We ran DFT (r2SCAN) on H-decorated P_Si near the (001) Si–SiO2 interface (Si side of interface 1, d = 3.7 Å) (remark: one site in one model; not checked against measurements) and found that its energy required to move the bound H to an interstitial site 7.1 Å into the Si when the Fermi level lies at mid-gap of Si is 0.63 eV and its binding energy relative to interstitial H at a depth of 7.1 Å in the Si (positive if bound) with the Fermi level at the Si conduction band minimum is 1.03 eV.